With HSE06, we obtain for SnSi3 (Cmcm) (-0.75% biaxial strain in the (100) plane) a calculated band gap of 0.00 eV.
Calculations on Ge1 Ir1 Pd1 (P4/nmm) with LDA (VWN) yield a calculated band gap of 0.00 eV.
Calculations on Al4 Cd1 Ru3 (Pmmm) with PET-MAD-S 1.6 (machine-learned potential) yield a shear modulus (Hill average) of 99.61 GPa, a Young's modulus (Hill average) of 248.9 GPa, a Poisson's ratio (Hill average) of 0.249, a longitudinal speed of sound in a polycrystal of 6.239 km/s, a transverse speed of sound in a polycrystal of 3.606 km/s and an elastic Debye temperature of 492.3 K.
With SOGGA, we obtain for Ba2OsBiO6 (R-3) (remark: not the ground state) a magnetic moment of 0.30 μB/atom.